Calculated properties

At the r2SCAN+rVV10 level, the Cu(110) surface carrying 11.2 adsorbed sulfur atoms per nm², with no termination before adsorption (surface area of 0.72 nm² per cell) (remark: a rebuilt layer, which a real surface needn't reach; from a provisional projection) shows a ⟨ICOHP⟩ of intact Cu–Cu back bonds, before modification, surface Cu sites taking up 2 added S of -0.86 eV and a mean ICOHP per intact Cu–Cu back bond in the modified surface, surface Cu carrying 2 added S of -0.75 eV.